{"formula": "ordered Hf₁.₅Ti₁.₅Au", "sg": "Pmma", "case": "2 + 2 superlattice", "xc": "DFT (LDA)", "calculated band-gap energy [eV]": 0.00}
{"formula": "CoN", "sg": "F-43m", "xc": "PBEsol+DMFT", "calculated band-gap energy [eV]": 0.00}